delafossite AgAlO2 [No. 166], silver-site vanadium, sublattice concentration 1/7; r2SCAN meta-GGA; cell parameter a 2.879 Å; unit cell dimension c 18.36 Å; average bond length at the dopant site (2 nearest neighbors) 2.013 Å; lattice volume change on a per-atom basis -0.122 %
monoclinic ordered GaTe0.375Se0.375S0.25 [No. 8], Sn_Ga center (site 4 of 8), sublattice concentration 1/16; r2SCAN+D3(BJ); cell parameter a 33.58 Å; unit-cell parameter b 3.897 Å; unit cell dimension c 6.633 Å; average bond length at the dopant site (4 nearest neighbors) 2.655 Å; lattice volume change on a per-atom basis 1.657 %
orthorhombic magnesium vanadium oxide MgVO3 [No. 63], As_O center (4-fold site), sublattice concentration 1/18; r2SCAN meta-GGA; cell parameter a 5.332 Å; unit-cell parameter b 9.935 Å; unit cell dimension c 5.265 Å; average bond length at the dopant site (4 nearest neighbors) 2.511 Å; lattice volume change on a per-atom basis 0.158 %
monoclinic MgZnSiO4 [No. 12], B_Si center, sublattice concentration 1/4; r2SCAN meta-GGA; cell parameter a 10.29 Å; unit-cell parameter b 5.908 Å; unit cell dimension c 4.751 Å; average bond length at the dopant site (4 nearest neighbors) 1.503 Å; lattice volume change on a per-atom basis -2.357 %